We ran PBEsol on the (0001) facet of hexagonal niobium disilicide (10.9 Å thin film) and found that its work function is 4.12 eV. In experiments on NbSi2 (P6222), the work function is 4.19 eV (298 K).

When the (010) facet of C54 titanium digermanide (4.3 Å thin film) is calculated with vdW-DF2, the work function is 4.63 eV.

We ran PBEsol on the (001) surface of Ni3Sb4 (C2/m) (15.7 Å film) and found that its work function is 4.48 eV.

When the (110) facet of HgPdMgLi (F$\bar{4}$3m, #216) (6.9 Å thin film) is calculated with PBE, the work function is 3.92 eV.

We ran rev-vdW-DF2 on a sheet of CdI2-type iron(II) bromide (P$\bar{3}$m1, #164) (4 layers thick) and found that its work function is 5.42 eV.

When the (111) facet of fcc nickel (4.1 Å thin film) is calculated with LDA, the work function is 5.31 eV. In the lab, it shows a work function of 5.35 eV (fcc, single crystal, (111) face, photoemission).

We ran r2SCAN on the (100) surface of K2Au3 (Immm) (4.8 Å film) and found that its work function is 3.41 eV.

When a sheet of TiSSe (P3m1, #156) (3 layers thick) is calculated with r²SCAN+D3(BJ), the work function is 5.56 eV.